Computed values

Task: estimate the BEEF-vdW result for WTl₃O₃F₃ (space group #146) (at 2 GPa).
Answer: CBM effective mass 0.76 m0

Q: What does DFT (r2SCAN) give for CuRu₄ (space group #87) (+3.6% shear, axes [100] and [001])?
A: The DOS within ~0.2 eV of E_F is 1.193 states/eV per atom, the energy difference ΔE with respect to the unstrained lattice is 9.125 meV per atom and the τ is 6.027 GPa.

Q: What does DFT (PBEsol) give for Au₂BaSiS₃Se (space group #5) (C2 chemical order, 50% hetero-pairs)?
A: The CBM effective mass is 0.29 m0.

Task: estimate the SOGGA11 result for Ni3Sn-type InTi₃ (-1% (0001) biaxial strain).
Answer: average volume per atom 19 A^3/atom

Task: estimate the HSE06+D3(BJ) result for V3Se4Te2 (space group P-6m2).
Answer: total magnetic moment per atom 0.4 Bohr magnetons per atom

Task: estimate the DFT (PBEsol) result for CoRhCaP₂ (space group #119) (+0.75% (100) biaxial strain).
Answer: total magnetic moment per atom 0.1 Bohr magnetons per atom

Q: What does hybrid DFT (HSE06) give for D019 InNi₃ (+4.5% (0001) biaxial strain)?
A: The DOS within ~0.2 eV of E_F is 0.324 states/eV per atom, the spin polarization P close to the Fermi level is -32.75 % and the maximum local spin moment is 0.709 μ_B.

Q: What does MACE-MPA-0 (machine-learned potential) give for RuScCs₂O₆ (space group #225)?
A: The ΔE_f is -1.7 eV/atom.